DFT results

Within PET-OMat-S (machine-learned potential), ZrTiSiGe (space group Pmmm) is found to have a lowest optical phonon at the zone centre (negative if imaginary) of -32.85 cm⁻¹.

SrTi2SnO6 (space group Fm-3m) was studied in SevenNet-0 (machine-learned potential), where its lowest optical phonon at the zone centre (negative if imaginary) equals -191.8 cm⁻¹.